Au₂ZnCd (P2/m)
functional: DFT-PBE
remark: doubtful: it includes the strain energy of another functional's geometry
energy of mixing from AuCd and AuZn in the R-3m structure: 24.46 meV/atom